DFT results

Compound, Symmetry, Theory, Formation energy [eV/atom]
barium ferrate(VI) (BaFeO4), "Pnma, no. 62", r2SCAN+U, -1.72
Fe6SiP, "P4/mmm, no. 123", PBE, -0.28